When Au migration by the interstitial mechanism in beta-Si3N4 (P63/m) (path: the lowest for long-range travel along one line, charge +1) is calculated with HSE06 hybrid DFT (remark: not checked against measurements), the lowest principal component of the activation elastic dipole tensor, transition state minus the orientation average of the ground state (positive if the crystal expands) is -1.0 eV, the ΔP$_{2}$ (ΔP$_{1}$ ≤ ΔP$_{2}$ ≤ ΔP$_{3}$), principal values of the saddle-point elastic dipole minus the orientation-averaged ground-state dipole, positive = expansive is 0.6 eV and the largest eigenvalue of ΔP$_{ij}$ = P$_{ij}$(saddle) − ⟨P$_{ij}$(ground state)⟩ averaged over orientations (positive for lattice expansion) is 0.6 eV.